DFT results

compound, space group, system, method, remark, result
amorphous InGaZnO₄ cooled from the melt at 270 K/ps, -, "Zn atom (neighbours O at 1.82, 1.87 and 1.99 Å; nearest metal Zn at 2.90 Å; 2.66 Å from the defect) at interstitial H (charge +1; as a hydroxyl; nearest metals Zn at 2.3 Å, In at 2.6 Å, Ga at 2.6 Å, Zn at 2.7 Å and In at 3.0 Å)", HSE06 ΔSCF on r2SCAN geometries, "not checked against measurements; a learned potential made the glass; without the cell's charged background, about 0.2 eV higher per unit of positive charge", "E_B(Zn 2p) − ⟨E_B(Zn 2p, defect-free film)⟩ 0.47 eV"
a-InGaZnO (In:Ga:Zn = 1:1:2), -, "Zn atom (neighbours O at 1.90, 1.96 and 2.00 Å; H at 1.64 Å; nearest metal Zn at 2.70 Å; 1.64 Å from the defect) at an O vacancy holding one H (charge -1; as H on metal; the missing O was bonded to 1 In, 1 Ga and 2 Zn; nearest metals In at 1.7 Å, In at 2.1 Å, Zn at 2.2 Å, Ga at 2.7 Å and Zn at 3.2 Å)", r2SCAN ΔSCF, "not checked against measurements; a learned potential made the glass; metals trap two of the electrons, and in HSE06 such forms are almost never as stable as charge +1; includes a lasting rearrangement of the glass; without the cell's charged background, about 0.2 eV higher per unit of positive charge", "E_B(Zn 2p) − ⟨E_B(Zn 2p, defect-free film)⟩ -0.21 eV"
wurtzite ZnO, P63mc, "Ag on Zn's site next to interstitial Zn, charge +1, atom: Zn with 4 O at 1.88 to 2.07 Å, 1 Ag at 2.40 Å and 3 Zn at 2.61 to 2.70 Å, part of the defect", HSE06 ΔSCF on r2SCAN geometries, "such values missed their lab check, which had only other elements", Zn 2p core-level binding energy shift from the defect-free crystal 1.20 eV
a-InGaZnO (In:Ga:Zn = 3:1:1), -, "Zn atom (neighbours O at 1.96, 2.01 and 2.04 Å; H at 1.69 Å; nearest metal In at 3.10 Å; 1.69 Å from the defect) at an O vacancy holding two H (charge 0; as two H on metals; the missing O was bonded to 2 In and 2 Zn; nearest metals Zn at 1.9 Å, In at 2.2 Å, Zn at 2.5 Å, In at 2.5 Å and Zn at 3.0 Å)", LAK ΔSCF on r2SCAN geometries, not checked against measurements; a learned potential made the glass, "E_B(Zn 2p) − ⟨E_B(Zn 2p, defect-free film)⟩ -0.02 eV"
a-In-Zn-O (cation ratio In:Zn = 2:1), -, "Zn atom (with a share of the trapped electrons; neighbours O at 2.02, 2.04 and 2.11 Å; nearest metal In at 2.65 Å; 3.28 Å from the defect) at interstitial H (charge -1; as a hydroxyl; nearest metals In at 2.5 Å, Zn at 2.6 Å, In at 2.7 Å, In at 2.9 Å and In at 2.9 Å)", HSE06 ΔSCF on r2SCAN geometries, "not checked against measurements; a learned potential made the glass; it may ionize in a larger cell; metals trap two of the electrons, and in HSE06 such forms are almost never as stable as charge +1; includes a lasting rearrangement of the glass; without the cell's charged background, about 0.2 eV higher per unit of positive charge", "E_B(Zn 2p) − ⟨E_B(Zn 2p, defect-free film)⟩ -0.01 eV"
a-In-Zn-O (cation ratio In:Zn = 1:2), -, "Zn atom (with a share of the trapped electrons; neighbours O at 1.86, 1.87 and 1.95 Å; nearest metal Zn at 3.09 Å; 2.55 Å from the defect) at an O vacancy (charge 0; the missing O was bonded to 1 In and 3 Zn; nearest metals In at 1.3 Å, Zn at 1.7 Å, Zn at 2.4 Å, Zn at 2.6 Å and Zn at 3.5 Å)", r2SCAN ΔSCF, not checked against measurements; a learned potential made the glass, "E_B(Zn 2p) − ⟨E_B(Zn 2p, defect-free film)⟩ 0.23 eV"
a-InGaZnO (In:Ga:Zn = 3:2:1), -, "Zn atom (neighbours O at 1.89, 1.96, 1.99 and 2.02 Å; nearest metal In at 2.98 Å), defect-free, melt-quenched sample 2", r2SCAN ΔSCF, not checked against measurements; a learned potential made the glass, "E_B(Zn 2p) − ⟨E_B(Zn 2p, defect-free film)⟩ -0.28 eV"
a-In-Zn-O (cation ratio In:Zn = 1:1), -, "Zn atom (neighbours O at 1.92, 1.96 and 2.00 Å; H at 1.69 Å; nearest metal Zn at 3.01 Å; 1.69 Å from the defect) at interstitial H (charge -1; as H on metal; nearest metals Zn at 1.7 Å, Zn at 1.8 Å, In at 2.2 Å, Zn at 3.3 Å and Zn at 3.3 Å)", HSE06 ΔSCF on r2SCAN geometries, "not checked against measurements; a learned potential made the glass; usually not the lowest form at this charge; includes a lasting rearrangement of the glass; without the cell's charged background, about 0.2 eV higher per unit of positive charge", "E_B(Zn 2p) − ⟨E_B(Zn 2p, defect-free film)⟩ 0.11 eV"
amorphous In-Ga-Zn oxide (In:Ga:Zn = 2:1:1), -, "Zn atom (neighbours O at 1.89, 1.94 and 1.98 Å; H at 1.67 Å; nearest metal Zn at 2.99 Å; 1.67 Å from the defect) at an O vacancy holding one H (charge -1; as H on metal; the missing O was bonded to 3 In and 1 Zn; nearest metals Zn at 1.8 Å, In at 2.2 Å, In at 2.7 Å, In at 2.8 Å and In at 3.4 Å)", LAK ΔSCF on r2SCAN geometries, "not checked against measurements; a learned potential made the glass; it may ionize in a larger cell; metals trap two of the electrons, and in HSE06 such forms are almost never as stable as charge +1; without the cell's charged background, about 0.2 eV higher per unit of positive charge", "E_B(Zn 2p) − ⟨E_B(Zn 2p, defect-free film)⟩ 0.29 eV"
all-amorphous HfO₂-on-In₃GaZn₂O₈ stack, -, Zn atom (bonded to 3 O at 1.87 to 2.06 Å and 1 N at 1.94 Å; bonded to the added N; 1.3 Å into the amorphous In3GaZn2O8 from the interface) at N on O's site with added H (charge +2; 1.6 Å into the amorphous In3GaZn2O8 from the interface) in a stack, PBEsol ΔSCF on HSE06 geometries, atoms' shifts narrowly missed their lab check; one small model of the interface; includes a wider rearrangement of the stack; a lower structure may be missing, ΔE_B(Zn 2p) referenced to the average line position inside the a-In₃GaZn₂O₈ layer without the defect -0.13 eV; ΔE_init(Zn 2p) relative to the mean binding energy inside defect-free a-In₃GaZn₂O₈ 0.05 eV; screening contribution to the Zn 2p binding-energy shift with respect to the average inside the a-In₃GaZn₂O₈ without the defect -0.18 eV
a-InGaZnO (In:Ga:Zn = 1:3:2), -, "Zn atom (neighbours O at 1.96, 2.00 and 2.00 Å; H at 1.69 and 2.07 Å; nearest metal Ga at 2.94 Å; 1.69 Å from the defect) at an O vacancy holding two H (charge 0; as two H on metals; the missing O was bonded to 1 In, 1 Ga and 2 Zn; nearest metals Zn at 1.7 Å, Ga at 1.9 Å, Zn at 2.3 Å, In at 2.4 Å and Zn at 3.5 Å)", LAK ΔSCF on r2SCAN geometries, not checked against measurements; a learned potential made the glass, "E_B(Zn 2p) − ⟨E_B(Zn 2p, defect-free film)⟩ -0.12 eV"
amorphous In-Ga-Zn oxide (In:Ga:Zn = 5:1:6), -, "Zn atom (neighbours O at 1.93, 1.96, 2.16 and 2.30 Å; H at 1.65 Å; nearest metal Zn at 2.95 Å; 1.65 Å from the defect) at an O vacancy holding two H (charge +2; as one H on metal and a hydroxyl; the missing O was bonded to 1 In and 3 Zn; nearest metals Zn at 1.8 Å, In at 2.0 Å, Zn at 2.4 Å, Zn at 2.4 Å and In at 3.6 Å)", r2SCAN ΔSCF, "not checked against measurements; a learned potential made the glass; includes a lasting rearrangement of the glass; without the cell's charged background, about 0.2 eV higher per unit of positive charge", "E_B(Zn 2p) − ⟨E_B(Zn 2p, defect-free film)⟩ 0.11 eV"